Crystal	Space group	System	Method	Remark	Energy of substitution [eV]
C2HfZr	R-3m, No. 166	substitutional oxygen impurity at the carbon site (O(C)), 1 in every 14 substituted	DFT (LDA)	doubtful: it includes the strain energy of another functional's geometry	-4.9